Task: estimate the DFT (r2SCAN) result for zirconium vanadium zinc carbide (Zr2V4Zn3C3) [C2/c, monoclinic].
Answer: mean atoms-in-molecules (AIM) basin volume for Zr 14.1 Å^3, mean atoms-in-molecules (AIM) basin volume for V 9.9 Å^3, mean atoms-in-molecules (AIM) basin volume for Zn 17.5 Å^3 and mean atoms-in-molecules (AIM) basin volume for C 11.5 Å^3

Task: estimate the r2SCAN+rVV10 result for lead mercury bromide (PbHgBr2) [R-3m, rhombohedral].
Answer: mean atoms-in-molecules (AIM) basin volume for Pb 25.1 Å^3, mean atoms-in-molecules (AIM) basin volume for Hg 46.1 Å^3 and mean atoms-in-molecules (AIM) basin volume for Br 37.5 Å^3

Task: estimate the r2SCAN+U result for Ni5Cr(PO4)6 [R3].
Answer: mean atoms-in-molecules (AIM) basin volume for Ni 8.8 Å^3, mean atoms-in-molecules (AIM) basin volume for Cr 6.6 Å^3, mean atoms-in-molecules (AIM) basin volume for P 2.8 Å^3 and mean atoms-in-molecules (AIM) basin volume for O 14.5 Å^3

Task: estimate the DFT (r2SCAN) result for half-Heusler MgNiSb.
Answer: mean atoms-in-molecules (AIM) basin volume for Mg 6.0 Å^3, mean atoms-in-molecules (AIM) basin volume for Ni 18.6 Å^3 and mean atoms-in-molecules (AIM) basin volume for Sb 30.4 Å^3

Q: What does DFT (r2SCAN) give for barium tin germanide (Ba3Sn2Ge2) [Immm, orthorhombic]?
A: The mean atoms-in-molecules (AIM) basin volume for Ba is 31.6 Å^3, the mean atoms-in-molecules (AIM) basin volume for Sn is 42.9 Å^3 and the mean atoms-in-molecules (AIM) basin volume for Ge is 30.8 Å^3.

Task: estimate the DFT (r2SCAN) result for the La-Sc-Ga compound La2ScGa2 [C2/m, monoclinic].
Answer: mean atoms-in-molecules (AIM) basin volume for La 28.2 Å^3, mean atoms-in-molecules (AIM) basin volume for Sc 14.7 Å^3 and mean atoms-in-molecules (AIM) basin volume for Ga 32.9 Å^3

Task: estimate the DFT (r2SCAN) result for the Mg-Zr-Zn compound Mg2Zr2Zn15 [R-3m, rhombohedral].
Answer: mean atoms-in-molecules (AIM) basin volume for Mg 5.9 Å^3, mean atoms-in-molecules (AIM) basin volume for Zr 17.7 Å^3 and mean atoms-in-molecules (AIM) basin volume for Zn 16.1 Å^3

Task: estimate the DFT (r2SCAN) result for the La-Mg-Al compound LaMg2Al10 [Fmmm, orthorhombic].
Answer: mean atoms-in-molecules (AIM) basin volume for La 23.6 Å^3, mean atoms-in-molecules (AIM) basin volume for Mg 6.2 Å^3 and mean atoms-in-molecules (AIM) basin volume for Al 20.7 Å^3

Task: estimate the DFT (r2SCAN) result for calcium copper silicide (CaCu3Si2) [C2/m, monoclinic].
Answer: mean atoms-in-molecules (AIM) basin volume for Ca 13.6 Å^3, mean atoms-in-molecules (AIM) basin volume for Cu 14.0 Å^3 and mean atoms-in-molecules (AIM) basin volume for Si 19.3 Å^3

Q: What does DFT (r2SCAN) give for uranium ruthenium boride (URu4B4) [I4_1/acd, tetragonal]?
A: The mean atoms-in-molecules (AIM) basin volume for U is 17.6 Å^3, the mean atoms-in-molecules (AIM) basin volume for Ru is 14.1 Å^3 and the mean atoms-in-molecules (AIM) basin volume for B is 7.7 Å^3.

Q: What does DFT (r2SCAN) give for the Ni-Cu-Zn compound Ni15Cu4Zn [P4/mmm, tetragonal]?
A: The mean atoms-in-molecules (AIM) basin volume for Ni is 10.9 Å^3, the mean atoms-in-molecules (AIM) basin volume for Cu is 10.5 Å^3 and the mean atoms-in-molecules (AIM) basin volume for Zn is 10.4 Å^3.

Task: estimate the DFT (r2SCAN) result for the Rh-Au-Zn compound RhAuZn [P6_3/mmc, hexagonal].
Answer: mean atoms-in-molecules (AIM) basin volume for Rh 16.2 Å^3, mean atoms-in-molecules (AIM) basin volume for Au 17.6 Å^3 and mean atoms-in-molecules (AIM) basin volume for Zn 10.9 Å^3

Q: What does DFT (r2SCAN) give for calcium yttrium tin nitride (Ca2YSnN) [P4/mmm, tetragonal]?
A: The mean atoms-in-molecules (AIM) basin volume for Ca is 13.9 Å^3, the mean atoms-in-molecules (AIM) basin volume for Y is 17.3 Å^3, the mean atoms-in-molecules (AIM) basin volume for Sn is 49.6 Å^3 and the mean atoms-in-molecules (AIM) basin volume for N is 18.2 Å^3.

Task: estimate the DFT (r2SCAN) result for AgCu2SbSe4 [I-42m, tetragonal].
Answer: mean atoms-in-molecules (AIM) basin volume for Ag 23.1 Å^3, mean atoms-in-molecules (AIM) basin volume for Cu 15.4 Å^3, mean atoms-in-molecules (AIM) basin volume for Sb 24.3 Å^3 and mean atoms-in-molecules (AIM) basin volume for Se 28.8 Å^3

Q: What does DFT (r2SCAN) give for cesium zinc scandium fluoride (Cs2Zn3ScF12) [R-3m, rhombohedral]?
A: The mean atoms-in-molecules (AIM) basin volume for Cs is 38.4 Å^3, the mean atoms-in-molecules (AIM) basin volume for Zn is 7.8 Å^3, the mean atoms-in-molecules (AIM) basin volume for Sc is 8.1 Å^3 and the mean atoms-in-molecules (AIM) basin volume for F is 14.8 Å^3.

Task: estimate the DFT (r2SCAN) result for ordered La2Ge0.5Si0.5 [Pmmn, orthorhombic].
Answer: mean atoms-in-molecules (AIM) basin volume for La 25.8 Å^3, mean atoms-in-molecules (AIM) basin volume for Ge 34.9 Å^3 and mean atoms-in-molecules (AIM) basin volume for Si 32.4 Å^3

Task: estimate the DFT (r2SCAN) result for Li2B10H10 [P6_422, hexagonal].
Answer: mean atoms-in-molecules (AIM) basin volume for Li 3.6 Å^3, mean atoms-in-molecules (AIM) basin volume for B 7.3 Å^3 and mean atoms-in-molecules (AIM) basin volume for H 11.3 Å^3

Task: estimate the r2SCAN+rVV10 result for C7H10OS4Si [P-1, triclinic].
Answer: mean atoms-in-molecules (AIM) basin volume for H 6.7 Å^3, mean atoms-in-molecules (AIM) basin volume for Si 4.5 Å^3, mean atoms-in-molecules (AIM) basin volume for C 11.7 Å^3, mean atoms-in-molecules (AIM) basin volume for O 18.0 Å^3 and mean atoms-in-molecules (AIM) basin volume for S 25.4 Å^3

Task: estimate the r2SCAN+rVV10 result for CsRb2Np3S8 [R3m].
Answer: mean atoms-in-molecules (AIM) basin volume for Cs 40.0 Å^3, mean atoms-in-molecules (AIM) basin volume for Rb 29.6 Å^3, mean atoms-in-molecules (AIM) basin volume for Np 19.3 Å^3 and mean atoms-in-molecules (AIM) basin volume for S 35.0 Å^3

Task: estimate the r2SCAN+rVV10 result for Ba8PtS3I4 [R-3m, rhombohedral].
Answer: mean atoms-in-molecules (AIM) basin volume for Ba 29.9 Å^3, mean atoms-in-molecules (AIM) basin volume for Pt 46.1 Å^3, mean atoms-in-molecules (AIM) basin volume for S 37.3 Å^3 and mean atoms-in-molecules (AIM) basin volume for I 51.6 Å^3

Q: What does r2SCAN+rVV10 give for C6H16F2N2O6SU [P-1, triclinic]?
A: The mean atoms-in-molecules (AIM) basin volume for F is 14.4 Å^3.

Q: What does r2SCAN+rVV10 give for Ga2TeSe2 [Cc, monoclinic]?
A: The mean atoms-in-molecules (AIM) basin volume for Ga is 15.8 Å^3, the mean atoms-in-molecules (AIM) basin volume for Te is 38.4 Å^3 and the mean atoms-in-molecules (AIM) basin volume for Se is 33.4 Å^3.

Q: What does r2SCAN+rVV10 give for yttrium tin sulfide (Y2SnS4) [C2/m, monoclinic]?
A: The mean atoms-in-molecules (AIM) basin volume for Y is 14.7 Å^3, the mean atoms-in-molecules (AIM) basin volume for Sn is 23.0 Å^3 and the mean atoms-in-molecules (AIM) basin volume for S is 32.5 Å^3.

Task: estimate the r2SCAN+rVV10 result for ordered Ba0.5Sr0.5As [P-62m, hexagonal].
Answer: mean atoms-in-molecules (AIM) basin volume for Ba 29.1 Å^3, mean atoms-in-molecules (AIM) basin volume for Sr 22.6 Å^3 and mean atoms-in-molecules (AIM) basin volume for As 40.7 Å^3